Calculated properties

We ran PBEsol on r²SCAN+rVV10 geometries on a free-standing (011) film of 8 cation layers cut from polar orthorhombic (Pca21) Hf0.5Zr0.5O2 (polar axis c, Hf and Zr in alternate planes, at -3% biaxial strain, with 1 × (OH⁻ added on the positive face and H⁺ added on the negative face) per 35 Å² cell) (remark: not checked against measurements; the bare film is only metastable; it may have no barrier to the lower form; only metastable) and found that its energy change from the bare film (per pair of charges put on the faces, taking up H2O, negative if favorable) is -4.178 eV.